- B2 FeCo [Pm-3m]: MACE-MPA-0 (machine-learned potential) alloy formation energy referenced to the Im3̄m phases of iron and cobalt -106.1 meV per atom